[GGA-PBEsol] N diffusion along the coincidence interface of Mo(110) with TiN(001), 12:10 surface unit cells, twist angle 26.2°, in-plane strain in TiN of -1.9% and -4.1% (remark: the same calculation in r2SCAN missed its lab check; an idealized interface): ΔE_seg (reference: most stable solute site in bulk Mo, negative = segregation favored) = -2.28 eV